r2SCAN predicts that Ti3Nb2Cr2 (C2/m) has a volume of 15.5 Å³/atom.
PBEsol predicts that the Sn_Si defect in HfNi2Si2 (I4/mmm) (1-in-10 replacement) has a density of states within about 0.4 eV of the Fermi level of 0.554 states/eV per atom.
r2SCAN gives the neutral v_Pt defect (next to 4 Pt and 8 V) in V3Pt4Ni (Pmmm) (32-atom supercell) a density of states within about 0.4 eV of the Fermi level of 0.980 states/eV per atom.
r2SCAN predicts that Na2LaSbS4 (P2/m) has a volume of 24.2 Å³/atom.
WC predicts that KNaLi2Ti2Cr2Se8 (C2/m) has a magnetic moment of 0.50 μB/atom.
HSE06 predicts that the Ni_Pd defect in Pd4Ag3Cu (C2/m) (1-in-16 replacement) has a density of states within about 0.4 eV of the Fermi level of 0.323 states/eV per atom.
r2SCAN+D3(BJ) predicts that the Ca5PdAg4 (101) surface (P4/mmm) (slab thickness = 14.1 Å) (remark: doubtful: it includes the strain energy of another functional's geometry) has a surface energy of 1.00 J/m2.
HSE06+D3(BJ) gives NbWSnS6 (Cm) a density of states within about 0.2 eV of the Fermi level of 0.272 states/eV per atom.
HSE06 gives the stannite-type Cu2HgGeTe4 (100) surface (slab thickness = 6.1 Å) an electron affinity of 4.27 eV.
SG4 gives the Hf_La defect (site 3 of 3) in BaLa5Sb6 (C2/m) (1-in-15 replacement) a density of states within about 0.4 eV of the Fermi level of 0.430 states/eV per atom.
r2SCAN+D3(BJ) predicts that the As_S defect (site 3 of 5) in ZrTi4S10 (P-3m1) (1-in-30 replacement) has a lattice constant a of 3.469 Å, a lattice constant c of 28.31 Å, a mean distance from the doped site to its 3 nearest neighbours of 2.557 Å and a change in volume per atom of -0.666 %.
MVS gives the Mg2ZnTe3 (010) surface (Cc) (slab thickness = 13.4 Å) an electron affinity of 3.09 eV.